Simulation summary

Compound; Space group; Case; Theory; Remark; Result
Al4IrF15; R-3c; (11-20) surface; r2SCAN; -; valence band maximum below the vacuum level 8.00 eV
AlScN2; R-3m; -; HSE06; -; "calculated minimum direct band gap 3.90 eV; density 4.25 g/cm^3; signed distance to the hull of all other phases (positive above) 169 meV per atom"
(10-1)-oriented GaMg11Se8S4 surface; P1; -; r2SCAN; may be polar; γ_surf 0.65 J/m2
Li3LuCl6; C2; -; r2SCAN; -; net magnetization 0.00 μB/atom
Ru7Zr4As6; Im-3m; -; revTPSS; -; "density 9.54 g/cm^3; DOS(EF) 0.51 per eV per atom"
Ti2PbO6; C2/m; -; G0W0 from r²SCAN (with r²SCAN's spin-orbit coupling added); -; "smallest direct bandgap in single-shot GW (G₀W₀) with spin–orbit effects 2.44 eV; calculated direct QP gap minus fundamental QP gap (G_0W_0, SOC included) 0.18 eV"
Co12Nb2P7; P-6; -; r2SCAN; -; V/N 11.2 Å3/atom
TlNb3O8; Cmm2; -; r2SCAN; -; net magnetization 0.00 μB/atom
SnB3O6; Pa-3; -; PBEsol; -; incompressibility 5 GPa
(0001)-oriented Pt2Ni surface; P-3m1; -; r2SCAN; -; γ_surf 1.14 J/m2
Cd3TeSe2; I-4m2; -; r²SCAN+rVV10; -; net magnetization 0.00 μB/atom
Mg2CaLi4Ge2N6; P-1; -; r2SCAN; -; net magnetization 0.00 μB/atom
CoNi12Ga2Sb; P4/mmm; -; r2SCAN; -; E_form -0.15 eV atom⁻¹
Tc3YB2; P6/mmm; -; r2SCAN; -; incompressibility 210 GPa
chalcopyrite AlCuS2; -; Mg substituting for Al; the study of a defect in DD-RSH-CAM (with r²SCAN+rVV10's lattice and size correction); -; "DD-RSH-CAM acceptor transition level of the defect relative to the valence band maximum 1.41 eV; DD-RSH-CAM energy separation between the deepest defect level and the nearer of the VBM and CBM 1.41 eV"
Hf4TlC3Bi; P2_1/m; -; PBEsol; -; E_form -0.73 eV atom⁻¹
(221)-oriented AlCuPd2 surface; Fm-3m; -; r2SCAN; -; γ_surf 1.72 J/m2
AcSCl; R-3m; S vacancy; the study of a defect in DD-RSH-CAM (with r²SCAN+rVV10's lattice and size correction); -; "DD-RSH-CAM acceptor transition level of the defect relative to the valence band maximum 4.55 eV; DD-RSH-CAM energy separation between the deepest defect level and the nearer of the VBM and CBM 1.74 eV; anion vacancy donor level below the conduction band minimum (DD-RSH-CAM) 1.30 eV"
NbCrC; P4/nmm; -; r2SCAN; -; "shear elastic modulus 154 GPa; E-modulus 359 GPa"
AuCu3S2; R-3m; -; HSE06; -; net magnetization 0.00 μB/atom
(201)-oriented Mo3B2 surface; P4/mbm; -; RPBE; -; RPBE molecular adsorption energy of H2O -0.44 eV
AlBe2NaO4; R-3m; -; r2SCAN; -; net magnetization 0.00 μB/atom
Ca15EuO32; Amm2; -; r2SCAN; the magnetic order is undecided; "largest local moment 6.66 μ_B; saturation magnetization 0.14 T; ferromagnetic stabilization energy relative to the lowest competing magnetic order 0.0 meV per magnetic atom"
Sn2GeO6; P321; -; the RPA on the rivals' mixture (on r²SCAN's orbitals); -; RPA energy with respect to decomposition products 7 meV per atom
Sc6NaN2; P3; -; r2SCAN; -; E_form -0.90 eV atom⁻¹
AlInS2; P6_3mc; -; r²SCAN+rVV10; -; "density 3.59 g/cm^3; signed distance to the hull of all other phases (positive above) 180 meV per atom; crystal binding energy relative to isolated atoms 3.97 eV atom⁻¹"
Nb4SeS7; P-3m1; -; r²SCAN+rVV10; the magnetic order is undecided; net magnetization 0.00 μB/atom
AgC12As4N12F31; P1; -; HSE06+D3; -; calculated energy band gap 3.15 eV
Nb6Hf3C8; P-31m; -; r2SCAN; -; E_form -0.85 eV atom⁻¹
Cu6AgO8; Pmn2_1; -; r2SCAN; -; V/N 11.2 Å3/atom
Ta8Ir8Sr15KO48; R3; -; r2SCAN; -; "density 8.41 g/cm^3; signed distance to the hull of all other phases (positive above) 11 meV per atom; crystal binding energy relative to isolated atoms 6.20 eV atom⁻¹; DOS(EF) 0.24 per eV per atom"
CdCu2Ge3S8; R-3m; -; r2SCAN; -; "density 4.22 g/cm^3; signed distance to the hull of all other phases (positive above) 111 meV per atom; crystal binding energy relative to isolated atoms 3.50 eV atom⁻¹"